## SiO2 (C2/m)
PBEsol results
formation energy: -2.7 eV/atom
experiment: SiO2 (alpha, P3121): formation enthalpy = -910.94 kJ/mol (298 K)